Calculated properties

gaseous ScCl2(SMe)⁻, doublet, anion of: dichloro(methanethiolato)scandium by ωB97X-D3(BJ) -> shortest Sc-Cl distance (center to ligand) 2.397 Å, longest Sc-Cl distance (center to ligand) 2.409 Å, Sc-S distance 2.475 Å, Cl-Sc-Cl angle 122 degrees, Cl-Sc-S angle 119 degrees